Simulation summary

crystal  symmetry  system  observed  method  remark  computed band gap E_g [eV]
triclinic SnCsTe3  P-1, no. 2  -  -  DD-RSH-CAM  -  1.4
monoclinic HfCu2Ba2Se4S  Cm, no. 8  -  -  hybrid DFT (HSE06)  -  0.9
orthorhombic ordered Ga0.6Al0.4P  Imm2, no. 44  on the lattice of Ga3Al2As5  -  DD-RSH-CAM  -  2.3
monoclinic Bi3SbO2S4  Cm, no. 8  -  -  HISS+SOC  -  1.4
orthorhombic Nb2CN  Pmma, no. 51  -  -  HSEsol  -  0.0
tetragonal Sr2SbH  P4/nmm, no. 129  on the lattice of Ca2SbH  -  HSE12  -  1.4
orthorhombic Cl3F  Cmc21, no. 36  at 6 GPa  -  DFT (r2SCAN)  -  2.5
rhombohedral RhKF6  R-3, no. 148  at 10 GPa  -  hybrid DFT (HSE06)  doubtful  1.8
Al2AsSbO8  Cmmm  -  -  MGGAC  -  3.0
orthorhombic PdNiLaAs2  F222, no. 22  -  -  HISS+SOC  -  0.0
InAl3PSb3  R3m  -  -  mBEEF  -  1.0
tetragonal Mo3NbTa2  P4/mmm, no. 123  -  -  DFT (LDA)  -  0.0
cubic NbAlPb2O6  Fm-3m, no. 225  +3.6% shear strain between [001] and [110]  -  hybrid DFT (HSE06)  -  3.4
triclinic Ta2Ag4AsPO12  P1, no. 1  -  -  evGW0@PBEsol  -  3.8
rhombohedral ordered Ge0.625Si0.375  R3m, no. 160  -  -  hybrid DFT (HSE06)  -  1.0
monoclinic Zn3Sr2BaO6  C2, no. 5  at 6 GPa  -  DD-r2SCANH  -  5.3
LiBS2  I-42d  -  -  rev-vdW-DF2  -  2.4
tetragonal PdPtHf4  P4/mmm, no. 123  -  -  HISS  -  0.0
monoclinic ordered Sn0.25Ge0.75S2  C2/m, no. 12  -  -  BEEF-vdW  -  0.7
rhombohedral Ni3Mn  R-3m, no. 166  -  Ni3Mn (ordered fcc, Pm-3m): band gap 0 eV (metallic, no gap)  hybrid DFT (HSE06)  -  0.0
monoclinic Ag2P2O7  C2/m, no. 12  -  -  hybrid DFT (HSE06)  -  0.5
tetragonal CaGeC  P4/nmm, no. 129  -  -  HISS  -  0.0
rhombohedral Pd3Se2  R32, no. 155  -  -  MGGAC  -  0.0
trigonal AlSiS3  P-31m, no. 162  -  -  DD-RSH-CAM  -  3.7
rhombohedral Pb3SrS4  R-3m, no. 166  +1% uniaxial strain along [1-100]  -  hybrid DFT (HSE06)  -  1.5
monoclinic HgPSeS2  C2/m, no. 12  on the lattice of ZnPSeS2  -  DFT (LDA)  -  0.6
MoS2  R-3m  -  -  vdW-DF-cx  -  0.0
trigonal Al9Sc2Zr  P-3m1, no. 164  -  -  HSEsol  -  0.0
GaAl2P3  C222  -  -  vdW-DF3-opt2  -  1.6
TaNb3  Cmcm  -  -  HISS  -  0.0
rhombohedral B2PSb  R3m, no. 160  -  -  optB88-vdW  -  0.4
monoclinic CdAg2SiSSe3  Cm, no. 8  +1% biaxial strain in the (001) plane  -  DFT (r2SCAN)  -  0.9